Computed values

When the cleavage of the Si–O bond by H$_3$PO$_4$ in water for the Si(OH)$_2$F-OSi(OH)$_3$ cluster model of SiO$_2$ (3 further explicit waters, etchant at 1 mol/L, associative path) is calculated with ωB97M-V/C-PCM//B3LYP-D4 (remark: this method missed its lab check), the Gibbs free energy of the reactant complex relative to the separated reactants at 25 °C is 17.9 kJ/mol, the Gibbs free energy change at 25 °C from the separated reactants to transition state 1 (Si-O bond-forming step) is 28.3 kJ/mol, the relative free energy ΔG of the adduct IM1 at 25 °C (separated reactants taken as zero) is 29.6 kJ/mol, the G(TS2) − G(separated reactants) for H transfer at 25 °C is 51.2 kJ/mol, the relative free energy at 25 °C of the adduct formed as the second intermediate, with the sum of the isolated reactants set to zero is 40.8 kJ/mol and the ΔG(TS3, Si–O cleavage) vs. separated reactants at 25 °C is 45.2 kJ/mol.
When an ordered monolayer of the amine C8H19N (R-NH2 → RNH2*, R = octyl) on bare (100) surface of TiN (3.74 molecules per nm², 1 per cell) is calculated with optB88-vdW on rev-vdW-DF2 geometries (remark: not checked against measurements; noisy by about 0.05 eV), the substrate work function before coating is 3.20 eV.
When HfO$_2$ with the monoclinic P21/c structure and dual cation substitution by Lu (6.25%) and Nb (6.25%) (stress-free, one quasi-random Hf28Lu2Nb2O64 cell) is calculated with r²SCAN+rVV10, the mass density is 9.921 g/cm³ and the effective polar optical phonon frequency is 341 cm⁻¹.
When interstitial H complexed with an O self-interstitial in InGaZnO$_4$ (space group P2/m) (Ga and Zn ordered in rows, charge 0, spin 1/2, about C1 symmetry, nucleus: O with 1 Ga at 1.82 Å and 2 Zn at 2.05 to 2.20 Å, with the most spin) is calculated with DD-PBE0 on HSE06 geometries (remark: this charge is never the stable one), the Fermi contact hyperfine coupling a$_{iso}$ of ¹⁷O is -39.2 MHz, the ¹⁷O dipolar hyperfine coupling T (A∥ = a$_{iso}$ + 2T) is -109 MHz, the ¹⁷O NQCC is -10.4 MHz and the Voronoi spin population of the atom is 0.670 electrons.
When interstitial H in α-AlF$_3$ (space group R$\bar{3}$c) is calculated with r²SCAN with HSE06 band edges, the most positive stable charge state is 1 e and the lower end of the stable charge-state range is -1 e.
When HCN adsorbed on the W(110) surface is calculated with r²SCAN+rVV10//rev-vdW-DF2 (remark: the same calculation in rev-vdW-DF2 missed its lab check), the E$_{ads}$ (negative if bound) is -4.06 eV and the formation energy taking CH$_4$(g), NH$_3$(g) and H$_2$(g) as reference states is -0.47 eV.
When rhodium adatoms on the (211) face of rhodium (1.07 nm² cell) is calculated with optB88-vdW//rev-vdW-DF2 (remark: not checked against measurements; at best metastable in rev-vdW-DF2; a forced packing, past saturation), the mean formation energy per adsorbate under Rh-rich conditions (μ_Rh of the bulk solid) at 17.8 nm⁻² is 0.26 eV.
When (tert-butyl)phosphine adsorbed on dried non-crystalline SiO$_2$ featuring exposed, strained Si sites and free OH groups at an areal density of 1.4 nm⁻² (1.45 nm² cell) is calculated with r²SCAN+rVV10 (remark: not checked against measurements; one patch of a glass that a learned potential made; the slab has a lower form), the molecular E$_{ads}$, negative for exothermic adsorption is -1.27 eV.
When polar orthorhombic (Pca21) Hf0.5Zr0.5O2 with Nb on 6.25% of the cation sites and N on 3.12% of the anion sites (stress-free, one quasi-random Hf15Zr15Nb2O62N2 cell) is calculated with r²SCAN, the average clamped static dielectric constant is 25.1, the static dielectric constant along the long a axis at fixed strain is 20.9, the low-frequency dielectric constant along [010], clamped cell is 27.2 and the static k value along the polar c axis at fixed strain is 27.1.
We ran ωB97X-D3(BJ) on the transition state of the gas-phase reaction Hf(CH3)2Cp2 + C6H5OH → Hf(OC6H5)(CH3)2Cp + CpH (singlet path; second reactant: a molecular model of a phenolic hydroxyl; surface modeled: an oxidised carbon mask, or a resist) and found that its d(H–C) of the forming bond is 1.40 angstrom and its Mayer bond order (MBO) of the H–C bond being formed is 0.47.
We ran transition-state theory on HSE06-D3(BJ)//r²SCAN+rVV10 on the reaction N-H* + SiMe(NMe2)3 → N-SiMe(NMe2)2* + HNMe2 (SiMe(NMe2)3 = tris(dimethylamino)(methyl)silane) on amorphous Si3N4 with 4.3 NH2 and 4.3 NH per nm² (1.16 nm² cell, gas at 10 Pa) (remark: r2SCAN+rVV10 missed its lab check on sticking probabilities; its edge-sharing tetrahedra may be unusually reactive; one patch of a glass that a learned potential made; the slab has a lower form) and found that its Arrhenius activation energy E$_a$ with the adsorbed state as initial state, T = 250 °C is 1.57 eV, its log10 of the surface reaction rate constant relative to the adsorbed state, k in s⁻¹, T = 250 °C is -4.4, its log10 of the back-reaction rate constant in s⁻¹ at 250 °C is -8.0 and its base-10 logarithm of the reactive sticking coefficient, 250 °C is -15.4.
When the reaction Ru(CO)4* → Ru(CO)3* + CO* on Al-terminated RuAl(100) precovered with 3.7 C2H5 per nm² (1.07 nm² cell) is calculated with optB88-vdW//rev-vdW-DF2 (remark: the same calculation in rev-vdW-DF2 missed its lab check on clean surfaces' barriers; it may split as it lands; the layer rearranges into a higher form than its reference, and a lower one may exist), the energy barrier for the surface reaction from the adsorbed initial state is 0.11 eV.
When an In atom (bonded to 4 O; to 5 O without the defect; 2.72 Å from the defect) at an O vacancy (charge +2; the missing O was bonded to 1 In and 2 Ga; nearest metals Ga at 2.6 Å, In at 2.7 Å, Ga at 3.1 Å, Ga at 3.3 Å and Zn at 3.4 Å) in amorphous multicomponent oxide with In, Ga and Zn cations in a mole ratio of 1:4:1 is calculated with LAK on r²SCAN geometries (remark: such values missed their lab check, which had only other elements; a learned potential made the glass; includes a lasting rearrangement of the glass), the ¹¹⁵In NQCC (C_Q) is 240 MHz.
When gaseous NbBr5 (10 Pa in 100 Pa of N2) is calculated with ωB97M(2)//PBE0-D3(BJ) (remark: not checked against measurements), the log10 f$_{monomer}$ at equilibrium, formula-unit basis, 100 °C is 0.0, the log10 f$_{monomer}$ at equilibrium, formula-unit basis, 200 °C is 0.0, the log10 f$_{monomer}$ at equilibrium, formula-unit basis, 300 °C is 0.0 and the log10 f$_{monomer}$ at equilibrium, formula-unit basis, 400 °C is 0.0.
We ran rev-vdW-DF2//r²SCAN+rVV10 on the reaction OH* + PhCOOH → C7H5O2* + H2O (PhCOOH = benzoic acid) on amorphous Al$_2$O$_3$ film surface with an areal OH density of 7.2/nm² (1.11 nm² cell) (remark: r2SCAN+rVV10 missed its lab check on barriers; a lower path may exist; an unconfirmed saddle; one patch of a glass that a learned potential made; the slab has a lower form) and found that its apparent activation energy relative to the separated reactants is -1.02 eV.
When C at the O position complexed with F at the O position in bixbyite In$_2$O$_3$ (space group Ia$\bar{3}$) (in its lowest form at each charge) is calculated with HSE (remark: not checked against measurements), the lowest eigenvalue of the elastic dipole tensor in charge state +1, with the Fermi level at the VBM (positive for lattice expansion) is -0.1 eV, the middle principal elastic dipole moment at charge +1, Fermi level at VBM (sign convention: positive expands the crystal) is 5.9 eV and the most positive principal value of the elastic dipole tensor for charge state +1, Fermi level pinned at the VBM (positive for an expansive defect) is 18.4 eV.